- loss of one Cl atom from adsorbed Mo(CH3)Cl2 to the Mo(110) surface, leaving Mo(CH3)Cl* and Cl*: rev-vdW-DF2 Mo-Cl distance in the transition state (breaking bond) 2.89 Å, magnitude of the transition state's imaginary frequency (rigid slab) 33 cm-1, net Bader charge on the adsorbate in the transition state -1.16 e, zero-point correction to the forward barrier -0.01 eV